[LDA] Hf3ZrNb2N6 (#156), -2% equibiaxial strain in (0001): density of states within about 0.4 eV of the Fermi level = 0.327 states/eV per atom
[r²SCAN] Ta5MoN6 (P-6m2), +2.4% biaxial strain in the (0001) plane, other dimensions held: density of states within about 0.4 eV of the Fermi level = 0.163 states/eV per atom, energy relative to the unstrained cell = 31.37 meV/atom, mean in-plane stress, positive in tension = 18.62 GPa
[GGA-PBE] Ta5NbN6 (#44), +1.6% (001) biaxial strain, out-of-plane dimension fixed: density of states within about 0.4 eV of the Fermi level = 0.127 states/eV per atom, energy relative to the unstrained cell = 12.95 meV/atom, mean in-plane stress, positive in tension = 11.02 GPa
[rev-vdW-DF2] MoVSn2Se8 (#10), at a pressure of 2 GPa: density of states within about 0.4 eV of the Fermi level = 0.566 states/eV per atom